Calculated properties

formula & space group & case & functional & electronic permittivity with the gap widened to HSE06's & static permittivity with the gap widened to HSE06's \\
\hline
BaCu$_2$Se$_2$ & #139 & - & PBEsol, with the gap widened to HSE06's & 11.0 & 38.6 \\
BaMgZnP$_2$ & #156 & carriers: electrons & PBEsol, with the gap widened to HSE06's & 9.1 & 18.1 \\
ZnBe$_3$Se$_4$ & #186 & carriers: holes & PBEsol, with the gap widened to HSE06's & 5.7 & 7.7 \\
ordered In$_{0.25}$Al$_{0.75}$Sb & #156 & carriers: holes & PBEsol, with the gap widened to HSE06's & 11.5 & 12.9 \\